Computed values

DFT (PBE) run on rocksalt lead selenide (No. 225), neutral Se vacancy, Se-rich environment, 32 atoms per supercell finished: E_form = 2.17 eV
PBE+D3(BJ) run on HfSnS2Se2 (P2/m) (remark: without LO-TO splitting) finished: highest-frequency Γ mode without LO–TO splitting = 303 cm-1
MACE-MPA-0+D3(BJ) (machine-learned potential) run on rhombohedral antimony telluride (Sb₂Te₃) (No. 166), neutral Sb vacancy, Te-rich environment, 35 atoms per supercell finished: E_form = 0.58 eV
r2SCAN meta-GGA run on orthorhombic Hg₂K (No. 74), substitutional La impurity at the K site, 1/8 substitution finished: substitutional energy = -0.08 eV